Q: What does r²SCAN+rVV10 give for the band of the bend of SiH bonded to two Si and Sn (the higher in wavenumber of 2 such; one mode per cell) at the reacting site after the step SiH4(g) → SiH3* + H* (at the two atoms of one dimer (bare Si and bare Sn)) on clean 2×1-reconstructed Si(001) surface (2.4 nm² cell) (remark: not checked against measurements; this method's intensities are noisy on Si and Ge, and weak ones by twofold or more; the product may have lower forms)?
A: The IR intensity per cell with the field normal to the surface is 0.2 km/mol.

Q: What does PBEsol give for the band of the Si-N stretch of NH bonded to Hf and Si (mixed with the motion of the slab's own bonds; one mode per cell) at the reacting site after the step N-H* + HfCp(NMe2)3 → N-Hf(C5H5)(NMe2)2* + HNMe2 on β-Si3N4(0001) with 6.0 NH2 and 6.0 NH per nm² (1.5 nm² cell) (remark: not checked against measurements; the product may have lower forms)?
A: The IR intensity per cell with the field normal to the surface is 140 km/mol.

Q: What does r²SCAN+rVV10 give for the band of the bend of OH bonded to Si (mixed with the motion of the slab's own bonds; Si-O stretch of OH bonded to Si; the 3rd highest in wavenumber of 3 such; one mode per cell) at the reacting site after the step Mo(CO)6 → Mo(CO)5* + CO on (101) surface of α-cristobalite SiO$_2$ with 4.9 Q³ silanols/nm² (1.6 nm² cell) (remark: not checked against measurements; the product may have lower forms; less sure, as it couples to atoms that were held)?
A: The IR intensity per cell with the field normal to the surface is 39 km/mol.

Q: What does rev-vdW-DF2 give for the band of the C-H stretch of CH3 bonded to N (the 3rd highest in wavenumber of 3 such; one mode per cell) at the reacting site after the step N-H* + Hf(NMe2)4 → N-Hf(NMe2)3* + HNMe2 on AlN(10-10), with one NH2 on each top Al and one H on each top N (0.9 nm² cell) (remark: not checked against measurements; the product may have lower forms)?
A: The IR intensity per cell with the field normal to the surface is 0.1 km/mol.

Q: What does PBEsol give for the band of the bend of OH bonded to two Al (the highest in wavenumber of 4 such; one mode per cell) at the reacting site after the step O-H* + O-MoF5* → (O)2MoF4* + HF (earlier: MoF6 binds at O-H and loses F as HF) on hydroxylated α-Al$_2$O$_3$(0001) (15.3 bridging OH/nm²) (1.4 nm² cell) (remark: not checked against measurements; the product may have lower forms)?
A: The IR intensity per cell with the field normal to the surface is 0.2 km/mol.